Q: What does B1WC give for beta-cristobalite AlPO4 (space group F-43m)?
A: The computed Eg (direct) is 7.194 eV.

Q: What does B1WC give for InAl2P2As (space group No. 156) (+1.5% equibiaxial strain in (10-10))?
A: The computed Eg (direct) is 1.688 eV.

Task: estimate the PBE0-1/3 result for Sr2MgCrO6 (space group No. 87).
Answer: computed Eg (direct) 2.861 eV

Q: What does HISS give for Na2BaSiS4 (space group No. 121)?
A: The computed Eg (direct) is 4.412 eV.